Computed values

1. SnPtPrLi [P6₃mc]: r²SCAN (remark: 4f moments left out) net moment 0.00 μB/atom
2. Mg₃Ba₂Li [R-3m]: r²SCAN volume 34.5 Å³/atom
3. ZrOsIr4 [P4/mmm]: r²SCAN net moment 0.00 μB/atom
4. PtY₆I₁₀ [P-1], start: r²SCAN: G0W0 from r2SCAN least direct gap by G0W0 from r2SCAN 1.46 eV, excess of the least direct gap over the band gap by G0W0 from r2SCAN 0.12 eV
5. Cs2AgCoCl6 [Fm-3m]: r2SCAN+rVV10 net moment 0.00 μB/atom
6. wurtzite MgS [P63mc]: r2SCANh energy of formation -1.68 eV/atom; vs experimental value: MgS (Fm-3m): formation enthalpy = -346 kJ/mol (298.15 K)
7. SrSiP₂ [I-42d]: r2SCAN+rVV10 calculated band gap 1.39 eV
8. Ba2OSe [P4/nmm]: HSE calculated band gap 3.03 eV
9. LiBeSO₄F [P2₁/m]: HSE net moment 0.00 μB/atom
10. silver diphosphide [P2₁/c]: HSE calculated least direct gap 1.36 eV
11. Cd₂Mg₃CaP₄ [P-3m1]: r²SCAN net moment 0.00 μB/atom
12. antimony sulfoiodide [P2₁2₁2₁]: r²SCAN density 4.08 g/cm³, cohesive energy 2.56 eV/atom; vs experimental value: SbSI (phase not stated): density = 5250 kg/m³ (273 K)
13. PbCuLa [P6₃mc]: r²SCAN shear modulus 37 GPa, Young's modulus 92 GPa
14. NiLi₂P [P6₃/mmc]: r²SCAN density 3.38 g/cm³, cohesive energy 3.45 eV/atom, states at Fermi level 0.44 per eV per atom
15. ThTl₂Cl₆ [C2/c]: r2SCAN+rVV10 density 5.74 g/cm³, energy above competing phases -46 meV/atom, cohesive energy 4.13 eV/atom
16. lithium metaborate dihydrate [C2]: vdW-DF-cx energy of formation -1.58 eV/atom; vs experimental value: LiH4BO4 (Pbca): formation enthalpy = -1627.5 kJ/mol